DFT results

At the PET-OMat-S+D3(BJ) (machine-learned potential) level, tetragonal ordered Cs<sub>0.5</sub>Rb<sub>0.5</sub>NaSe (P4mm) shows a second-order elastic constant C<sub>44</sub> of 8.59 GPa, a Poisson's ratio (Voigt–Reuss–Hill average) of 0.285, a v<sub>L</sub> (polycrystal) of 3.032 km/s, a S-wave velocity of the polycrystalline material of 1.662 km/s and a Debye characteristic temperature from elastic data of 174.6 K.
At the PET-MAD-S 1.6 (machine-learned potential) level, hexagonal Pt<sub>3</sub>SrTl<sub>2</sub> (P6/mmm) shows a second-order elastic constant C<sub>44</sub> of 33.94 GPa, a Poisson's ratio (Voigt–Reuss–Hill average) of 0.340, a v<sub>L</sub> (polycrystal) of 3.336 km/s, a S-wave velocity of the polycrystalline material of 1.641 km/s and a Debye characteristic temperature from elastic data of 196.4 K.